Simulation summary

r2SCAN meta-GGA gives a neutral phosphorus-on-indium antisite (PIn) (site 2 of 6) in trigonal In<sub>6</sub>N<sub>4</sub>PAs (P3m1, no. 156) (periodic cell with 36 atoms) (remark: doubtful: the moment doesn't fit the electron count, so bands are partly filled on this k-mesh) a cell spin magnetic moment of 0.623 μB and a maximum spin magnetic moment on a single atom of 0.068 μB.
HSE06 hybrid DFT predicts that the (100) surface plane of orthorhombic strontium gadolinium oxide (Sr<sub>2</sub>GdO<sub>4</sub>) (Pbam, no. 55) (9.2 Å slab) (remark: doubtful: the cells may be in different spin or electronic states, so their differences needn't come from the stated change) has an ionization potential (IP) of 5.34 eV.